Computed values

Crystal	Symmetry	Theory	Electron effective mass [m_e]
SrAgScS3	P21/m, No. 11	r²SCAN	0.60
ZnMnAl4Se8	C2, No. 5	r²SCAN	0.33
ScPuCl5	C2/c, No. 15	r2SCAN+rVV10	4.20
GaPCl	R-3m, No. 166	r2SCAN+rVV10	0.24
InTaF6	Fm-3m	r²SCAN	11.00
CsKB8O12F2	P321	r²SCAN	0.55
C3H4LiN7O	P-1, No. 2	r2SCAN+rVV10	2.10
ZrTiRh2Bi2	Pm, No. 6	r²SCAN	2.00